| crystal | symmetry | system | theory | result |
|---|---|---|---|---|
| La2ScZrAs4 | P2/m | neutral Zr vacancy, 32-atom cell | r²SCAN+SOC | density of states within about 0.4 eV of the Fermi level 0.216 states/eV per atom |
| ordered Zr₀.₅Ti₀.₅NbN₂ | P3m1 | - | PBEsol | density of states within about 0.4 eV of the Fermi level 0.335 states/eV per atom |
| Zr3Pt5 | P4/mmm | Na substituting for Zr (14-fold site), 1 in 12 | PBEsol | density of states within about 0.4 eV of the Fermi level 0.515 states/eV per atom |
| GaGe₂V₅ | C2/c | neutral antisite Ge on the Ga sublattice, 32-atom cell | r2SCAN | density of states within about 0.4 eV of the Fermi level 0.754 states/eV per atom |
| CoNPdSr₂ | P4/mmm | Hf atom occupying a Sr lattice site, 1 in 12 | LDA | density of states within about 0.4 eV of the Fermi level 0.510 states/eV per atom |
| Al₂C₅Hf₂Ti₂ | R-3m | B atom occupying a C lattice site (5-fold site), 1 in 15 | PBEsol | density of states within about 0.4 eV of the Fermi level 0.192 states/eV per atom |
| NpSi₂ | C2/c | - | LDA | density of states within about 0.4 eV of the Fermi level 1.923 states/eV per atom; largest spin moment on one atom 3.249 μB |
| Al₂NiO₄ | I4₁/amd | Bi atom occupying a Ni lattice site, 1 in 4 | SCAN+rVV10 | density of states within about 0.4 eV of the Fermi level 0.176 states/eV per atom; spin polarisation near the Fermi level -100 %; net spin moment of the cell 4.999 μB; largest spin moment on one atom 1.549 μB |
| CoGaGe | Pnma | As atom occupying a Ge lattice site, 12.5% As | MGGAC | density of states within about 0.4 eV of the Fermi level 0.559 states/eV per atom |
| VNi6In | P4/mmm | neutral In-on-Ni antisite (next to 8 Ni and 4 V), 32-atom cell | PBEsol | density of states within about 0.4 eV of the Fermi level 0.798 states/eV per atom |
| InPtZr | F-43m | neutral In vacancy, 24-atom cell | PBEsol | density of states within about 0.4 eV of the Fermi level 1.117 states/eV per atom |
| GaRu₄Ti₅ | P4/mmm | Al atom occupying a Ga lattice site, 1 in 4 | r²SCAN-L | density of states within about 0.4 eV of the Fermi level 0.597 states/eV per atom |